DFT results

[DFT (r2SCAN)] InPt2Mg4Si (P-6m2, hexagonal): principal EFG component V_zz at the In site = 30.5 ×10²¹ V/m², electric field gradient asymmetry η at the indium nucleus = 0.00, In quadrupolar coupling magnitude = 569 MHz, frequency of the uppermost In NQR line = 94.9 MHz, principal EFG component V_zz at the Si site = 4.11 ×10²¹ V/m², electric field gradient asymmetry η at the silicon nucleus = 0.00
[DFT (r2SCAN)] Ru3FeLa4As4O4 (P-42m, tetragonal): principal EFG component V_zz at the La site = 3.54 ×10²¹ V/m², electric field gradient asymmetry η at the lanthanum nucleus = 0.00, La quadrupolar coupling magnitude = 17.6 MHz, frequency of the uppermost La NQR line = 3.77 MHz, principal EFG component V_zz at the Fe site = -0.51 ×10²¹ V/m², electric field gradient asymmetry η at the iron nucleus = 0.00
[r2SCAN+rVV10] CuCaKCl4 (P2_1/m, monoclinic): principal EFG component V_zz at the K site = -1.37 ×10²¹ V/m², electric field gradient asymmetry η at the potassium nucleus = 0.39, K quadrupolar coupling magnitude = 2.00 MHz, frequency of the uppermost K NQR line = 1.02 MHz, principal EFG component V_zz at the Ca site = 2.28 ×10²¹ V/m², electric field gradient asymmetry η at the calcium nucleus = 0.78
[DFT (r2SCAN)] Pd9ZrTe2 (P4/mmm, tetragonal): principal EFG component V_zz at the Zr site = 1.01 ×10²¹ V/m², electric field gradient asymmetry η at the zirconium nucleus = 0.00, Zr quadrupolar coupling magnitude = 4.29 MHz, frequency of the uppermost Zr NQR line = 1.29 MHz, principal EFG component V_zz at the Te site = 1.47 ×10²¹ V/m², electric field gradient asymmetry η at the tellurium nucleus = 0.00
[DFT (r2SCAN)] Ga3Cu2NiZrHf2 (Amm2, orthorhombic): principal EFG component V_zz at the Cu site = -3.58 ×10²¹ V/m², electric field gradient asymmetry η at the copper nucleus = 0.16, Cu quadrupolar coupling magnitude = 19.1 MHz, frequency of the uppermost Cu NQR line = 9.57 MHz
[DFT (r2SCAN)] In5CuLa6 (Cmmm, orthorhombic): principal EFG component V_zz at the Cu site = 0.28 ×10²¹ V/m², electric field gradient asymmetry η at the copper nucleus = 0.29, Cu quadrupolar coupling magnitude = 1.47 MHz, frequency of the uppermost Cu NQR line = 0.745 MHz
[r2SCAN+U] PuBa2TlO6 (C2/m, monoclinic): principal EFG component V_zz at the Tl site = -9.03 ×10²¹ V/m², electric field gradient asymmetry η at the thallium nucleus = 0.49, principal EFG component V_zz at the Ba site = -9.23 ×10²¹ V/m², electric field gradient asymmetry η at the barium nucleus = 0.89, Ba quadrupolar coupling magnitude = 52.7 MHz, frequency of the uppermost Ba NQR line = 29.6 MHz
[DFT (r2SCAN)] ZnSr2Te2F2 (P-4m2, tetragonal): principal EFG component V_zz at the Sr site = 3.05 ×10²¹ V/m², electric field gradient asymmetry η at the strontium nucleus = 0.64, Sr quadrupolar coupling magnitude = 22.5 MHz, frequency of the uppermost Sr NQR line = 3.62 MHz, principal EFG component V_zz at the Zn site = -0.172 ×10²¹ V/m², electric field gradient asymmetry η at the zinc nucleus = 0.00